Computed values

1. VCr3Ru4 (Im-3m): DFT (PBEsol) crystal density 9.855 g cm⁻³, average distance from each atom to its closest neighbor 2.557 angstrom, lattice constant a 5.906 angstrom, mean nearest-neighbour (NN) distance of vanadium for a coordination number of 8 2.557 angstrom, mean nearest-neighbour (NN) distance of chromium for a coordination number of 8 2.557 angstrom
2. Li3LuBr6 (R3): DFT (PBEsol) elastic Debye temperature θD 186.7 K
3. V3MoSi2 (Cmmm): r2SCAN meta-GGA E_form -0.36 eV per atom
4. Li2InAlSe4 (I-4): r2SCAN+D3(BJ) E_form -1.16 eV per atom
5. TiAl3-type Pd3In, (110)-plane biaxial strain: +1%: PET-OMAD-S (machine-learned potential) lowest zone-centre optic mode frequency (negative when imaginary) 124.4 cm-1
6. titanium monosilicide (Cmcm): CHGNet 0.3.0 (machine-learned potential) lowest zone-centre optic mode frequency (negative when imaginary) 108.1 cm-1
7. Ba2Y2AsP (Imma): HSE06 hybrid DFT density of states within about 0.4 eV of the Fermi energy 0.618 states/eV per atom
8. LaCuAs (P63/mmc), constrained to the LaAgAs lattice: DFT (PBEsol) (remark: without LO-TO splitting) highest optical phonon frequency at Γ 155 cm-1
9. HfSi2GeO8 (Cmm2): SevenNet-l3i5 (machine-learned potential) E_form -2.47 eV per atom
10. Cd2Zn3Se5 (Imm2): DFT (PBEsol) E_form -0.62 eV per atom
11. Sc2CuSi2 (P4/mbm): PET-OMAD-S (machine-learned potential) E_form -0.75 eV per atom
12. Ag2CdSnS4 (Pm), +4.5% uniaxial strain along [100]: PET-OMat-S (machine-learned potential) lowest zone-centre optic mode frequency (negative when imaginary) 27.71 cm-1
13. Sc2TiZn (P4/mmm): mBEEF volume 19.8 Å3/atom
14. SiSn (P63mc): r2SCAN meta-GGA lowest zone-centre optic mode frequency (negative when imaginary) 30.36 cm-1
15. ZrNb2CN2 (I4/mmm): MACE-MPA-0 (machine-learned potential) C44 8.10 GPa, νH 0.405, longitudinal acoustic velocity (polycrystalline average) 7.005 km s⁻¹, speed of sound (shear waves, polycrystal) 2.796 km s⁻¹, elastic Debye temperature θD 415.9 K
16. Mo3Rh2Pt (P4/mmm): OFR2 density of states within about 0.2 eV of the Fermi energy 0.601 states/eV per atom
17. strontium thioaluminate (I422), (110)-plane biaxial strain: -1.6%: QSGW theoretical energy band gap 5.99 eV
18. 1T-hafnium disulfide (P-3m1), under uniaxial strain of +1% in the [1-100] direction: r2SCAN+D3(BJ) ΔE vs. the undeformed cell 0.931 meV atom⁻¹, σ (uniaxial, tension positive) 1.446 GPa
19. ScRhCuZn (F-43m): DFT (PBEsol) (remark: without LO-TO splitting) highest optical phonon frequency at Γ 251 cm-1
20. MgHgZnCdTe4 (Cm), (010)-plane biaxial strain: -3%: DFT (PBEsol) theoretical minimum direct energy gap 0.605 eV
21. NbTiN (P4/nmm): HSE06 hybrid DFT density of states within about 0.2 eV of the Fermi energy 0.318 states/eV per atom
22. HfNbC (R3m): DFT (PBEsol) C13 111.1 GPa, C33 305.2 GPa, C44 21.88 GPa, intraband plasma frequency ωp (isotropic average) 4.562 eV, Drude plasma frequency for light polarized in the basal plane 4.288 eV, c-axis Drude plasma frequency 5.066 eV
23. Sn2SiGeO8 (I-4m2): B3PW91 theoretical energy band gap 3.83 eV
24. LaRu2GeSi (I4mm): PET-OMat-S (machine-learned potential) C44 64.78 GPa, νH 0.264, longitudinal acoustic velocity (polycrystalline average) 5.141 km s⁻¹, speed of sound (shear waves, polycrystal) 2.913 km s⁻¹, elastic Debye temperature θD 364.7 K
25. PdAgZn2 (Fm-3m): DFT (PBEsol) density of states within about 0.2 eV of the Fermi energy 0.308 states/eV per atom, average vF 11.45 10⁵ m/s, GH 29.72 GPa, VRH Young's modulus 83.27 GPa, C11 147.3 GPa, C12 137.1 GPa
26. SrAg2PbGe (Imm2): DFT (PBEsol) (remark: without LO-TO splitting) highest optical phonon frequency at Γ 208 cm-1
27. La2Au3Ga (Pmm2): optB86b-vdW (remark: doubtful: it includes the strain energy of another functional's geometry) E_form -0.84 eV per atom
28. Ga2AlBN4 (R3m): DFT (PBEsol) (remark: without LO-TO splitting) highest optical phonon frequency at Γ 1118 cm-1
29. TiRu2Ge (Fm-3m): vdW-DF-C09 density of states within about 0.2 eV of the Fermi energy 0.054 states/eV per atom
30. Cd3AlGa2Sb3Te3 (Cm): HSE06 hybrid DFT me* 0.06 m0
31. black phosphorus (P): HSE06+D3(BJ) lowest zone-centre optic mode frequency (negative when imaginary) 70.94 cm-1
32. Zr3Ga5 (Pmmm): r2SCAN+SOC density of states within about 0.2 eV of the Fermi energy 0.455 states/eV per atom